First-principles data

We ran r2SCAN+D3(BJ) on V$_{\mathrm{S}}^{0}$ (next to 3 Ga) in In$_3$Ga$_5$Se$_6$S$_2$ (space group Pm) (32-atom supercell, referenced to the pure elements) (remark: doubtful: the cell, or its vacuum, may be too small for this result) and found that its formation energy is 3.31 eV.
We ran PET-OMAD-S (machine-learned potential) on Ti$_{\mathrm{Mg}}^{0}$ in MgTi$_4$N$_5$ (space group Immm) (50-atom supercell, referenced to the pure elements) and found that its formation energy is -1.92 eV.
When Cu$_{\mathrm{i}}^{0}$ in HZO (space group I4$_1$md) (24-atom supercell, referenced to the pure elements) is calculated with r²SCAN, the formation energy is 5.66 eV.
We ran HSE on V$_{\mathrm{Ca}}^{0}$ in Ca$_2$AgGa$_6$Sn (space group P$\bar{4}$m2) (30-atom supercell, referenced to the pure elements) (remark: doubtful: it includes the strain energy of another functional's geometry) and found that its formation energy is 2.28 eV.